Simulation summary

Q: What does ωB97X-D3(BJ) give for gaseous Ta(GeH2Br)Br4?
A: The dipole moment is 1.98 D.

Q: What does HSE06 on r²SCAN geometries give for an O atom (bonded to 3 In and 1 Zn at 2.05 to 2.40 Å) in amorphous indium gallium zinc oxide with an atomic ratio of In:Ga:Zn = 5:1:3 (quenched sample no. 5, free of defects) (remark: such values missed their lab check; a learned potential made the glass; the sign means little, as η is near 1)?
A: The electric quadrupole coupling constant C_Q of the O-17 nucleus is 2.03 MHz.